Calculated properties

In<sub>2</sub>WO<sub>6</sub> (P4<sub>2</sub>/mnm) by DFT (r2SCAN) → mean on site force constant (In) 258 N/m, mean on site force constant (W) 545 N/m, mean on site force constant (O) 218 N/m
strontium zincate (Pnma) by DFT (r2SCAN) → mean on site force constant (Sr) 127 N/m, mean on site force constant (Zn) 178 N/m, mean on site force constant (O) 147 N/m